Computed values

(101) surface of α-cristobalite SiO2 with a single-silanol density of 4.9 nm⁻², etch step (*CH2)Si(CH3)3 + HF(g) → *CH3 + SiF(CH3)3(g) (HF breaking the last Si-C back bond), periodic slab with a lateral area of 1.63 nm²
functional: r2SCAN+rVV10
length of the newly formed C–H bond in the product: 1.09 Å